Simulation summary

Compound; Symmetry; System; Functional; Remark; Result
CdSiSb2; I-42d; Sb on Cd's site; r2SCAN+rVV10 with HSE06 band edges; further charges may be stable; "unpaired-electron count n_unp at a net charge of +2 1; unpaired-electron count n_unp at a net charge of +1 0.00; unpaired-electron count n_unp at a net charge of -1 0.00"
monoclinic P₂N₆H₁₀S; P2₁/c; N-site vacancy, reduced coordinates (0.17, 0.62, 0.68), position 4e; r2SCAN+rVV10 with HSE06 band edges; further charges may be stable; "unpaired-electron count n_unp at a net charge of +1 0.00; unpaired-electron count n_unp at a net charge of 0 1; unpaired-electron count n_unp at a net charge of -1 0.00"
Ba2LaBiO6; C2/m; Mn on Bi's site; r2SCAN with HSE06 band edges; -; "unpaired-electron count n_unp at a net charge of +3 5; unpaired-electron count n_unp at a net charge of +2 4; unpaired-electron count n_unp at a net charge of +1 5; unpaired-electron count n_unp at a net charge of 0 4; unpaired-electron count n_unp at a net charge of -1 3; unpaired-electron count n_unp at a net charge of -4 4"
rutile SnO₂; -; Ni-on-Sn substitution; r2SCAN with HSE06 band edges; -; "unpaired-electron count n_unp at a net charge of +2 0.00; unpaired-electron count n_unp at a net charge of 0 0.00; unpaired-electron count n_unp at a net charge of -1 1; unpaired-electron count n_unp at a net charge of -2 2"
B-type Sc₂O₃; C2/m; Hf-on-Sc substitution, 4i site at (0.14, 0, 0.49); r2SCAN with HSE06 band edges; further charges may be stable; "unpaired-electron count n_unp at a net charge of +1 0.00; unpaired-electron count n_unp at a net charge of 0 1"
monoclinic AlSrF₅; P2₁/c; native F interstitial; r2SCAN with HSE06 band edges; -; "unpaired-electron count n_unp at a net charge of +1 0.00; unpaired-electron count n_unp at a net charge of 0 1; unpaired-electron count n_unp at a net charge of -1 0.00"
OI-HfO₂; -; Ni-on-Hf substitution; r2SCAN with HSE06 band edges; -; "unpaired-electron count n_unp at a net charge of +4 0.00; unpaired-electron count n_unp at a net charge of +3 1; unpaired-electron count n_unp at a net charge of +2 0.00; unpaired-electron count n_unp at a net charge of 0 0.00; unpaired-electron count n_unp at a net charge of -1 3; unpaired-electron count n_unp at a net charge of -2 2"
triclinic AlYBa₂Se₅; P1̄; Si-on-Al substitution; r2SCAN+rVV10 with HSE06 band edges; -; "unpaired-electron count n_unp at a net charge of +1 0.00; unpaired-electron count n_unp at a net charge of 0 1; unpaired-electron count n_unp at a net charge of -1 0.00"
triclinic ordered Ga₁.₅Al₀.₅O₃; P1̄; N-on-O substitution, 2i site at (0.45, 0.35, 0.94); r2SCAN with HSE06 band edges; further charges may be stable; "unpaired-electron count n_unp at a net charge of 0 1; unpaired-electron count n_unp at a net charge of -1 0.00"
monoclinic AgPO₃; P2₁/c; Cd-on-Ag substitution; r2SCAN with HSE06 band edges; -; "unpaired-electron count n_unp at a net charge of +1 0.00; unpaired-electron count n_unp at a net charge of 0 1; unpaired-electron count n_unp at a net charge of -1 0.00"
Ca2ScSbO6; P21/c; Ca on Sc's site; r2SCAN with HSE06 band edges; -; "unpaired-electron count n_unp at a net charge of +1 0.00; unpaired-electron count n_unp at a net charge of 0 1; unpaired-electron count n_unp at a net charge of -1 0.00"
triclinic ordered Hf₀.₇₅Ti₀.₂₅O₂; P1̄; Hf-site vacancy, 2i site at (0.22, 0.29, 0.48); r2SCAN with HSE06 band edges; -; "unpaired-electron count n_unp at a net charge of +3 1; unpaired-electron count n_unp at a net charge of +2 0.00; unpaired-electron count n_unp at a net charge of +1 1; unpaired-electron count n_unp at a net charge of 0 0.00; unpaired-electron count n_unp at a net charge of -1 1; unpaired-electron count n_unp at a net charge of -2 0.00"